Computed values

Calculations on tantalum mononitride (#187) (WC-type, equibiaxial tensile strain in the (11-20) plane, relaxed along the plane normal) with r²SCAN yield a lowest phonon frequency at 10% biaxial strain (small-supercell wavevectors, translational modes excluded, negative if imaginary) of 2.26 THz. Calculations on the aqueous cleavage of the In-O bond of In(OH)2(H2O)-OSi(OH)3 (a cluster model of a silicate of In) by water (hydrolyzed in pure water, 3 more waters included explicitly) with r2SCAN-D4/SMD//B3LYP-D4 (remark: this method missed its lab check; the metal has fewer neighbors than in many solids, so may react far more easily than its film; the metal may hold too few waters; ωB97M-V's barriers on metals are below measured ones; forms with a further bridge, which can be much lower, were left out) yield a largest free energy barrier at 25 °C measured from the reactants or any preceding minimum of 25.3 kJ mol⁻¹ and a log10 of the per-bond transition state theory rate in s⁻¹ at 25 °C in pure H2O of 8.4. Calculations on MoO2Cl2(ads) on CH3-precovered Mo(110) with a CH3 areal density of 7.1 × 10^14 cm⁻² (1.12 nm² surface supercell) with rev-vdW-DF2 (remark: this method missed its lab check on clean surfaces) yield an adsorption energy, with more negative values meaning stronger binding of -2.80 eV. Calculations on the gas-phase dissociation (SiMe2OMe)2O → (CH3)2SiOSi(CH3)2OCH3 + OCH3 (parent molecule: 1,3-dimethoxytetramethyldisiloxane) with PBE0-D3(BJ)//ωB97X-D3(BJ) (remark: not checked against measurements) yield a bond dissociation energy D_0 of 4.91 eV. Calculations on tricarbonyl(trimethylenemethane)ruthenium adsorbed on a full inhibitor layer of pivalic acid (bound by tBuCOOH → C5H9O2* + ½ H2; 3.9 per nm²) on bare TiN(100) (1.78 nm² cell, gas at 10 Pa) with transition-state theory on rev-vdW-DF2//r2SCAN+rVV10 (remark: not checked against measurements; its electronic state is in doubt; the reference layer relaxed to a lower form; with estimated vibrations) yield a base-10 logarithm of the equilibrium fractional coverage of the intact adsorbate at 250 °C, without reactions of -11.5. With optB88-vdW//rev-vdW-DF2, we obtain for the reaction Ru(CH2CHCHCH2)* + O* → Ru* + CH2CHCHCH2O* on Ru(10-11) (remark: the same calculation in rev-vdW-DF2 missed its lab check; only an estimate, as no saddle converged) a barrier height from the separately adsorbed reactants of 1.88 eV. With RPBE ΔSCF on r2SCAN+rVV10 geometries, we obtain for an N atom (bonded to N and C, and to Al of the surface) of intact adsorbed benzotriazole on bare NiAl(110) (coverage 1.08 per nm²) (remark: its lab check passed, but had no case like this) a binding energy of the N 1s photoemission line (zero at the Fermi level, calibrated using one measured line) of 399.48 eV. With PBEsol + non-self-consistent spin-orbit coupling on rescaled r2SCAN geometries, we obtain for a free-standing 1.09 nm thick (110) film of Ir (Fm-3m) (8 atomic layers, with 9.5 O atoms/nm² adsorbed in an ordered layer on the top face, 300 K, current along [001]) (remark: not checked against measurements) a ballistic Landauer conductance per unit width at μ − E_F = -0.2 eV of 12.7 G₀/nm, a ballistic Landauer conductance per unit width at μ − E_F = -0.1 eV of 13.8 G₀/nm, a ballistic Landauer conductance per unit width at μ − E_F = +0.1 eV of 13.4 G₀/nm and a ballistic Landauer conductance per unit width at μ − E_F = +0.2 eV of 12.7 G₀/nm. With ωB97M-V//ωB97X-D3(BJ), we obtain for the Pt(C2H5)Cl(CO)2···Zn(C2H5)Cl product complex formed by gas-phase ligand exchange between PtCl2(CO)2 and Zn(C2H5)2 (singlet spin state) (remark: not checked against measurements) a relative enthalpy ΔH at 298 K (isolated reactants taken as zero) of -164.6 kJ mol⁻¹. Calculations on a single Bi atom adsorbed on free-standing pentagonal PdSe2 monolayer with HSE (remark: a hybrid suits the metal reservoir poorly; not checked against measurements) yield an E_f(q = 0), referenced to bulk Bi of 1.10 eV. With optB88-vdW//r2SCAN+rVV10, we obtain for methoxo(methyl)bis(methylcyclopentadienyl)hafnium adsorbed on a full inhibitor layer of 3-hexyne (bound by hexyne → C6H9* + ½ H2; 3.4 per nm²), less one molecule per cell, on pristine W(110) (1.48 nm² surface unit cell) (remark: not checked against measurements) a non-dissociative adsorption energy (negative if bound) of -1.16 eV. Calculations on (cyclopentadienyl)tris(dimethylamido)hafnium adsorbed on bare Co(0001) (0.84 nm² cell) with optB88-vdW//r2SCAN+rVV10 (remark: not checked against measurements; crowded by its periodic images) yield a non-dissociative adsorption energy (negative if bound) of -1.64 eV. Calculations on a surface Si atom (bonded to 3 Si, and to O of the adsorbate; 0.8 Å below the adsorbate-free surface's top heavy atom) beside reacted MoO2Cl2 (split into Cl2MoO (on H and Si) and O (on Si)) on Si(111), with one H on each top Si atom (coverage 0.87 per nm²) with r2SCAN ΔSCF on r2SCAN+rVV10 geometries (remark: its lab check passed, but had no case like this; other products may be lower) yield a Si 2p3/2 binding energy (referenced to the vacuum level of the adsorbate-free surface, calibrated to one measured line) of 104.84 eV, a Si 2p3/2 BE shift from the substrate signal of 0.85 eV, a Si 2p3/2 BE shift from the substrate line (initial-state part only) of 0.64 eV and a final-state (screening) contribution to the Si 2p3/2 binding energy shift from the substrate line of 0.21 eV. Calculations on the aqueous conversion of [MoOF2(OH)3]²⁻ (octahedral, doublet) to [MoO2F2(OH)]²⁻ (trigonal bipyramidal, doublet) (balanced by liquid water) with LC-ωPBE-D3(BJ)/SMD//B3LYP-D4 with no outer waters (remark: not checked against measurements) yield a standard Gibbs energy change at 25 °C of 4.3 kJ mol⁻¹. Calculations on rutile TiO2 codoped with 1 La_Ti and 1 Cl_O per 8 f.u. (stress-free Imm2 phase, lowest-energy configuration sampled, parent rutile axes ordered a ≤ b) with r2SCAN+rVV10 (remark: not checked against measurements; the cell is polar, so this may be a frozen ferroelectric's response; undoped rutile TiO2 comes out much too soft; includes local shifts around the defects) yield a point-charge polarization with formal ionic charges of 16.7 μC/cm². With r2SCAN-D4//ωB97X-D3(BJ), we obtain for the gas-phase electron-impact dissociative ionization ReO3(OH) + e⁻ → O⁺ + ReO2(OH) + 2e⁻ (remark: not checked against measurements) a thermodynamic energy threshold E_thr at 0 K of 20.04 eV. With HISS, we obtain for normal Si-Si bond near the interface between Si(001) and SiO2 (distance to interface 2 = 0.2 Å, in a-SiO2, nearest neighbors 1 × O, 3 × Si) (remark: one site in one model; shallow levels aren't counted) a stable charge state throughout the Si band gap of 0.00 e. With HSE06 (partly with r2SCAN force constants) + T-matrix and Boltzmann transport, we obtain for Hf substituting for B (Hf_{B}) in zinc blende boron phosphide (#216) (q = +1, Hf relaxed off-site, no electron–phonon scattering, defect density 1e20 cm⁻³) (remark: the same calculation in r2SCAN missed its lab check on dopants that give free carriers; from a small supercell, whose images affect the defect strongly) an average phonon-defect relaxation rate 1/τ at 1.5 THz, force-constant change only of 0.15 ns⁻¹, an average phonon-defect relaxation rate 1/τ at 2 THz, force-constant change only of 0.48 ns⁻¹, an average phonon-defect relaxation rate 1/τ at 3 THz, force-constant change only of 2.7 ns⁻¹, an average phonon-defect relaxation rate 1/τ at 4 THz, force-constant change only of 10 ns⁻¹, an average phonon-defect relaxation rate 1/τ at 6 THz, force-constant change only of 170 ns⁻¹ and an average phonon-defect relaxation rate 1/τ at 8 THz, force-constant change only of 170 ns⁻¹. Calculations on cation-deficient rocksalt Al0.67Sc0.33N with 18.8% Si and 6.25% compensating vacancies on the cation sublattice (fully relaxed, single Al20Sc16Si9N48 SQS) with r²SCAN (remark: not checked against measurements) yield a lattice parameter a of 4.224 Å. Calculations on a Ga atom (bonded to 4 O; 3.29 Å from the defect) at interstitial H (charge -1; as H on metal; nearest metals Ga at 1.8 Å, In at 1.8 Å, In at 2.9 Å, Ga at 3.0 Å and Ga at 3.3 Å) in amorphous In-Ga mixed oxide with a molar In-to-Ga ratio of 2:1 with HSE06 on r2SCAN geometries (remark: such values missed their lab check; a learned potential made the glass; usually not the lowest form at this charge) yield a C_Q (e²qQ/h) of ⁷¹Ga of 23.2 MHz. With r2SCAN+rVV10, we obtain for (Al, Ta) co-doped rutile TiO2 with 1 Al and 1 Ta on Ti sites in 8 formula units ((001) epilayer, 0% biaxial strain, most stable atomic arrangement identified, sp. gr. Cm) (remark: not checked against measurements) a maximum displacement of oxygen atoms from their ideal sites of 0.06 Å. With ωB97M-V//PBE0-D3(BJ), we obtain for the gas-phase reaction Ir(acac)(cod) + NH3 → Ir(NH2)(cod) + Hacac (acac: acetylacetonato, cod: 1,5-cyclooctadiene) (remark: not checked against measurements; a species has a lower, rearranged form) a reaction enthalpy ΔH_r at T = 298 K of 183.4 kJ mol⁻¹, a Δ_rG (298 K, 1 bar) of 164 kJ mol⁻¹, a Δ_rG (500 K, 1 bar) of 150 kJ mol⁻¹ and a Δ_rG (700 K, 1 bar) of 135 kJ mol⁻¹. Calculations on the reaction O-H* + HfCl4 → O-HfCl3* + HCl at a full inhibitor layer of acetylacetone (enol) (bound by Hacac + OH* → C5H7O2* + H2O; 2.8 per nm²) on Cu2O(100) with a bridging OH density of 5.6 nm⁻², as a model of the native oxide on Cu (1.43 nm² surface unit cell) with HSE06-D3(BJ)//r2SCAN+rVV10 (remark: not checked against measurements) yield a saddle-point energy relative to the isolated reactants of 0.55 eV, an activation barrier relative to the adsorbed state of 0.99 eV, a ΔE_TS = E_TS(with inhibitor) − E_TS(without inhibitor), best site on each surface of 1.48 eV, a reaction energy before product desorption, relative to the separated reactants of 0.47 eV and an E(separated products) − E(separated reactants) of -0.03 eV. With ωB97M-V without VV10//ωB97X-D3(BJ), we obtain for gaseous SiH3Et (name: ethylsilane) (remark: not checked against measurements) a mean static electronic polarisability of 8.20 Å³. With HSE06-D3(BJ) on r2SCAN+rVV10 geometries, we obtain for the SnS2/SnS2 bilayer in AbC CbA registry with the top layer rotated in plane by 180° (under -2% biaxial strain, stacking listed bottom to top, anions in uppercase) (remark: not checked against measurements; sensitive to the layer spacing, which this method didn't relax) a stacking energy ΔE_stack relative to the AbC AcB registry of 102.54 meV per unit cell. Calculations on the reaction Si-O + HF → Si-F + H-O of one molecule with one Si-O bond in organosilicate glass (SiCOH) with 25% of its bridges as Si-CH2-Si (Si32C16O48H32 model) (at the bond with the lowest-energy activated complex found) with r2SCAN on r2SCAN+rVV10 geometries (remark: barely checked against measurements; the glass is a bond-switching model; probably about 0.2 eV too low, to judge by coupled cluster on molecules) yield an activation energy E_a from the lowest-energy pre-reaction state at the bond of 0.90 eV. Calculations on the O atom (of those within 4 Å) whose 1s level changes most at an O vacancy holding one H (charge +1) in amorphous form of Ga2O3 with LAK ΔSCF on r2SCAN geometries (remark: not checked against measurements; a learned potential made the glass; some sites include a lasting rearrangement of the glass) yield a dispersion (1 s.d.) of oxygen 1s core-level shifts among 12 sites of 0.53 eV. With r2SCAN-D4//ωB97X-D3(BJ), we obtain for the gas-phase dissociation SeH(SMe) → SeH + SMe (remark: not checked against measurements) a bond dissociation energy D_0 of 2.31 eV. With ωB97M(2)//PBE0-D3(BJ), we obtain for the gas-phase reaction Rh(Me-amd)(C2H4)2 + H2 → RhH(C2H4)2 + HMe-amd (Me-amd: N,N'-dimethylacetamidinato) (remark: not checked against measurements; the saddle lies below the separated products; oxidative addition wasn't searched) a ΔH‡ (298 K), one step, relative to separated reactants of 73.3 kJ mol⁻¹. With G₀W₀@r2SCAN + r2SCAN relaxation energies, we obtain for Ge substituting for Hf (Ge_{Hf}) in hafnon (hafnium orthosilicate) (remark: the host's gap may be too narrow; not converged with the cell's size; not checked against measurements) a (0/2−) CTL above the VBM of 4.22 eV. With r2SCAN+rVV10, we obtain for the etch step (*O)3Si(CH3) + HF(g) + NH3(g) → (*O)3SiF + CH4(g) + NH3(g) (HF replacing CH3, with NH3 as the proton's relay) on amorphous SiO2 surface bearing 4.1 Si-CH3 groups per square nanometer (surface Si with pre-reaction bonds to O of 1.62, 1.64 and 1.67 Å and to C of 1.85 Å, of which the 1.85 Å one breaks, lateral cell area 1.45 nm²) (remark: may include the release of crowding strain; one patch of a glass that a learned potential made; one site of one small amorphous model) a change in zero-point energy from isolated reactants to isolated products of 0.04 eV. Calculations on polar orthorhombic ZrO2 doped with 6.25% Al (cation-site basis) with both compensating (1.56%) and uncompensated (3.12%) vacancies on the O sites (fully relaxed, single Zr30Al2O61 SQS) with GGA-PBEsol (remark: not checked against measurements) yield a lattice parameter a of 5.229 Å, a lattice parameter b of 5.025 Å and a unit-cell dimension along the c axis of 5.034 Å.